compound  symmetry  method  result
Ga3AlN2As2  Cm  HSE  density of states within about 0.4 eV of the Fermi level 0.076 states/eV per atom
Ti2MoWCo6Pt6  I-42m  r²SCAN  density of states within about 0.4 eV of the Fermi level 0.668 states/eV per atom; spin polarisation near the Fermi level -28.46 %; largest spin moment on one atom 1.825 μB
BaGeOsO6  P312  GGA-PBEsol  density of states within about 0.4 eV of the Fermi level 0.573 states/eV per atom
Zr2GaN  P63/mmc  r2SCAN+SOC  density of states within about 0.4 eV of the Fermi level 0.346 states/eV per atom